| Compound | System | Theory | Remark | Result |
|---|---|---|---|---|
| first transition state in the aqueous cleavage of the Hf-O bond of Hf(OSiH3)2(OH)-OSiH3 (a cluster model of a silicate of Hf) by HF with H3O⁺ | 3 further explicit waters, etchant at 1 mol/L, its parts already together, a path on which the metal first binds the new group; at this point: Hf-F forms and H transfer | B3LYP-D4/C-PCM | - | Hf-O distance (bond to the leaving group) 1.985 Å; magnitude of the imaginary frequency 87 cm-1; Hf-F distance (forming bond) 2.822 Å; angle between the forming bond and the bond to the leaving group 70 degrees |
| second intermediate in the aqueous cleavage of the Hf-O bond of Hf(OH)3-OY(OH)2(H2O) (a cluster model of doped or mixed HfO2) by H3PO4 | 3 further explicit waters, etchant at 1 mol/L, a path on which the metal first binds the new group; at this point: with the bond whole and a new group other than water on the metal | B3LYP-D4/C-PCM | - | Hf-O distance (bond to the leaving group) 2.391 Å |
| gas-phase reaction Hf(CH3)2Cp2 + Si(OH)(NH2)3 → Hf(OSi(NH2)3)(CH3)2Cp + CpH | second reactant: a molecular model of a silanol on nitride; surface modeled: silicon nitride | ωB97X-D3(BJ) | the new group bends back onto the metal, which a surface may not allow | Hf-O distance (new bond in the first product) 2.03 Å; Hf-O Mayer bond order (new bond in the first product) 0.87; Hirshfeld charge on the Hf in the first product 0.62 e |
| second transition state of attack by aqueous HF with H₃O⁺ on the HfO₂ model cluster Hf(OH)F₂-OHf(OH)₃ (Hf–O cleavage pathway) | 3 further explicit waters, etchant at 1 mol/L, its parts already together, a path on which the metal first binds the new group; at this point: 2 H transfers | B3LYP-D4/C-PCM | - | Hf-O distance (bond to the leaving group) 2.091 Å; magnitude of the imaginary frequency 527 cm-1 |